First-principles data

## Ge5S2Te3 (Cm), (010) surface, 8.0 Å film
rSCAN results
ionization potential: 4.96 eV